Calculated properties

HfO2 with the tetragonal P42/nmc structure, on a (011) polar-phase template at -1% epitaxial strain, each phase in its own minimum-energy orientation; r2SCAN+rVV10 (remark: the tetragonal cell is distorted, and is tetragonal only on average); mean net Bader charge of Hf: 2.73 e; mean net Bader charge of O: -1.37 e
polar orthorhombic (Pca21) Hf0.5Zr0.5O2, (111) film at 0% biaxial strain, one quasi-random Hf16Zr16O64 cell; r2SCAN+rVV10; mean net Bader charge of Hf: 2.73 e; mean net Bader charge of Zr: 2.69 e; mean net Bader charge of O: -1.36 e
monoclinic (P21/c) HfO2 with uncompensated vacancies on 1.56% of the O sites, clamped to the polar phase's (111) plane at 0% biaxial strain, in its own lowest orientation, Hf32O63 cell; r2SCAN+rVV10 (remark: the monoclinic phase is strongly distorted); mean net Bader charge of Hf: 2.69 e; mean net Bader charge of O: -1.37 e
P42/nmc-phase Hf0.5Zr0.5O2 with 3.12% O-site vacancies left uncompensated, epitaxially strained to the (111) plane of the polar phase at 0% biaxial strain, in its own lowest-energy orientation, single Hf16Zr16O62 SQS; r2SCAN+rVV10; mean net Bader charge of Hf: 2.73 e; mean net Bader charge of Zr: 2.55 e; mean net Bader charge of O: -1.36 e